Simulation summary

Q: What does LAK on r2SCAN geometries give for a Ga atom (with a share of the trapped electrons; neighbours O at 1.80 and 1.89 Å; nearest metal Ga at 2.46 Å; 3.21 Å from the defect) at interstitial H (charge -1; as a hydroxyl; nearest metals Zn at 2.4 Å, Ga at 2.5 Å, In at 2.5 Å, In at 2.8 Å and Ga at 3.2 Å) in a-InGaZnO4 at a low density of 5.53 g/cm³ (remark: such values missed their lab check; a learned potential made the glass; metals trap two of the electrons, and in HSE06 such forms are almost never as stable as charge +1; includes a lasting rearrangement of the glass)?
A: The ⁷¹Ga C_Q is 59.2 MHz and the ηQ is 0.81.